DFT results

layered hexagonal (held flat) AlN with Mg on 25% of the cation sites and Sn on 25% of the cation sites, stress-free, one quasi-random Al24Mg12Sn12N48 cell by r2SCAN+rVV10 → unit-cell volume per cation site 22.74 Å³, axial ratio 1.269
gas-phase protolysis MnCp2 + CH3OH → Mn(CH3O)Cp + CpH by ωB97X-D3(BJ) (remark: a ground state's spin is unsure) → activation entropy at 298 K and 1 bar (from separated reactants, sextet path) -151.5 J/(mol K), zero-point contribution to the activation enthalpy (from separated reactants, sextet path) -8.7 kJ/mol